Q: What does GGA-PBEsol give for randomly distributed substitutional Sb on Cu sites in Cu (#225) (2.9 for every 100 atomic sites of the perfect crystal)?
A: The typical spacing from one antimony atom to the closest other antimony atom is 4.01 angstrom, the typical nearest-neighbor distance from Sb to Cu is 2.57 angstrom and the typical spacing from one copper atom to the closest other copper atom is 2.49 angstrom.